formula  symmetry  case  method  remark  result
Suzuki-type Na<sub>6</sub>CdCl<sub>8</sub>  -  sodium antisite on the cadmium site (NaCd)  r2SCAN with HSE06 band edges  further charges may be stable  0–0 transition energy for electron capture starting from charge state 0 3.80 eV; reorganization energy for electron capture by the q = 0 defect 1.82 eV; average phonon energy for electron capture in charge state 0 26 meV; lower limit of the Huang-Rhys parameter for electron capture at q = 0 71.3; classical barrier for nonradiative electron capture in the 0 charge state 0.53 eV; PL peak position for radiative electron capture by the 0 charge state 1.97 eV
HfI<sub>4</sub>  C2/c  hafnium-site tantalum (TaHf)  r2SCAN+rVV10 with HSE06 band edges  -  0–0 transition energy for electron capture starting from charge state +1 1.51 eV; reorganization energy for electron capture by the q = +1 defect 0.20 eV; average phonon energy for electron capture in charge state +1 19 meV; lower limit of the Huang-Rhys parameter for electron capture at q = +1 10.7; classical barrier for nonradiative electron capture in the +1 charge state 2.19 eV; PL peak position for radiative electron capture by the +1 charge state 1.32 eV
Cs<sub>2</sub>C<sub>2</sub>O<sub>4</sub>  P2<sub>1</sub>/c  hydrogen at an interstitial site (H<sub>i</sub>)  r2SCAN with HSE06 band edges  -  0–0 transition energy for electron capture starting from charge state 0 3.20 eV; reorganization energy for electron capture by the q = 0 defect 3.04 eV
Sr<sub>5</sub>Ti<sub>2</sub>N<sub>6</sub>  C2/c  strontium-site lanthanum (LaSr), Wyckoff site 8f, x = 0.16, y = 0.38, z = 0.72  r2SCAN with HSE06 band edges  further charges may be stable  zero-phonon energy for hole capture at a centre of charge 0 2.23 eV; lattice relaxation energy for hole capture by the 0 charge state 0.45 eV; mean energy of the phonons coupled to hole capture by a centre of charge 0 61 meV; Huang–Rhys factor (lower bound) for hole capture in the 0 charge state 7.5; classical barrier for nonradiative hole capture in charge state 0 1.74 eV; vertical emission energy for radiative hole capture by the 0 state 1.78 eV
ordered Hg<sub>0.5</sub>Cd<sub>0.5</sub>S  Pna2<sub>1</sub>  cadmium vacancy defect (VCd)  r2SCAN+rVV10 with HSE06 band edges  -  zero-phonon energy for hole capture at a centre of charge +1 0.70 eV; lattice relaxation energy for hole capture by the +1 charge state 1.06 eV
SrSi<sub>7</sub>N<sub>10</sub>  Pc  silicon antisite on the nitrogen site (SiN), 2a site at (0.2, 0.16, 0.33)  r2SCAN with HSE06 band edges  further charges may be stable  zero-phonon energy for hole capture at a centre of charge -1 3.06 eV; lattice relaxation energy for hole capture by the -1 charge state 0.70 eV; mean energy of the phonons coupled to hole capture by a centre of charge -1 74 meV; classical barrier for nonradiative hole capture in charge state -1 2.00 eV; vertical emission energy for radiative hole capture by the -1 state 2.36 eV; luminescence band width at 300 K for capture of a hole by the defect with charge -1 0.57 eV
Bi<sub>6</sub>Ti<sub>3</sub>TeO<sub>18</sub>  P1  titanium antisite on the tellurium site (TiTe)  r2SCAN with HSE06 band edges  further charges may be stable  0–0 transition energy for electron capture starting from charge state +1 2.90 eV; reorganization energy for electron capture by the q = +1 defect 0.66 eV; average phonon energy for electron capture in charge state +1 72 meV; lower limit of the Huang-Rhys parameter for electron capture at q = +1 9.1; classical barrier for nonradiative electron capture in the +1 charge state 1.91 eV; PL peak position for radiative electron capture by the +1 charge state 2.24 eV
cubic Y<sub>2</sub>O<sub>3</sub>  Ia-3  oxygen-site fluorine (FO)  DD-RSH-CAM  further charges may be stable  zero-phonon energy for hole capture at a centre of charge 0 6.09 eV; lattice relaxation energy for hole capture by the 0 charge state 1.25 eV; mean energy of the phonons coupled to hole capture by a centre of charge 0 52 meV; Huang–Rhys factor (lower bound) for hole capture in the 0 charge state 24.2; classical barrier for nonradiative hole capture in charge state 0 4.72 eV; vertical emission energy for radiative hole capture by the 0 state 4.85 eV
K<sub>2</sub>Sn(NH<sub>2</sub>)<sub>6</sub>  R-3  potassium-site europium (EuK)  r2SCAN with HSE06 band edges  further charges may be stable  0–0 transition energy for electron capture starting from charge state +2 2.93 eV; reorganization energy for electron capture by the q = +2 defect 0.67 eV; average phonon energy for electron capture in charge state +2 46 meV; lower limit of the Huang-Rhys parameter for electron capture at q = +2 14.7; classical barrier for nonradiative electron capture in the +2 charge state 1.92 eV; PL peak position for radiative electron capture by the +2 charge state 2.26 eV
ordered Mg<sub>0.75</sub>Hg<sub>0.25</sub>Se  P-43m  selenium interstitial (Se<sub>i</sub>)  r2SCAN+rVV10 with HSE06 band edges  -  0–0 transition energy for electron capture starting from charge state +1 1.80 eV; reorganization energy for electron capture by the q = +1 defect 0.31 eV; average phonon energy for electron capture in charge state +1 27 meV; lower limit of the Huang-Rhys parameter for electron capture at q = +1 11.5; classical barrier for nonradiative electron capture in the +1 charge state 1.76 eV; PL peak position for radiative electron capture by the +1 charge state 1.49 eV
C8H7KO2S  P21/c  S vacancy  r2SCAN+rVV10 with HSE06 band edges  -  0–0 transition energy for electron capture starting from charge state +1 2.61 eV; reorganization energy for electron capture by the q = +1 defect 1.17 eV; PL peak position for radiative electron capture by the +1 charge state 1.44 eV; luminescence band width at 300 K for capture of an electron by the defect with charge +1 0.66 eV
anatase TiO2  I41/amd  interstitial Fe  HSE06  further charges may be stable  0–0 transition energy for electron capture starting from charge state +4 2.44 eV; reorganization energy for electron capture by the q = +4 defect 1.11 eV; average phonon energy for electron capture in charge state +4 86 meV; lower limit of the Huang-Rhys parameter for electron capture at q = +4 12.8; classical barrier for nonradiative electron capture in the +4 charge state 0.40 eV; PL peak position for radiative electron capture by the +4 charge state 1.33 eV